Calculated properties

## cubic YB6(110) grown on cubic KMgF3(100)
r2SCAN+rVV10 results
shortest distance across: 2.41 Å
interface dipole: 0.990 eV

## cubic Cr(111) grown on trigonal MgO2H2(0001)
r2SCAN+rVV10 results
shortest distance across: 1.77 Å
interface dipole: 3.02 eV

## cubic Ir2P(100) grown on cubic MgO(100)
r2SCAN+rVV10 results
shortest distance across: 2.28 Å
interface dipole: 2.85 eV

## Pm-3m NiAl(110) on P63/mmc InGaO3(0001), fit 2
r2SCAN+rVV10 results
shortest distance across: 1.78 Å
interface dipole: -0.966 eV

## cubic NdTe(100) grown on cubic SrSe(100)
r2SCAN+rVV10 results
shortest distance across: 3.16 Å
interface dipole: 1.12 eV

## P63/mmc Ta2AlC(0001) on Pmc21 AlGaN2(010) [wurtzite (10-10)]
r2SCAN+rVV10 results
shortest distance across: 2.06 Å
interface dipole: 0.804 eV

## P-3m1 Ag2F(10-10) on R-3m CuAlO2(01-12)
r2SCAN+rVV10 results
shortest distance across: 1.80 Å
interface dipole: 0.0501 eV

## W(110) [Im-3m] grown on cubic SrTiO3(110)
r2SCAN+rVV10 results
shortest distance across: 2.02 Å
interface dipole: 0.979 eV